Task: estimate the DFT (r2SCAN) result for Cl substituting for Se (next to 1 Hf and 2 Ta) in a sheet of HfTaSe4 (under -3% of biaxial strain in its plane, 12.5% Cl).
Answer: density of states within about 0.4 eV of the Fermi energy 0.297 states/eV per atom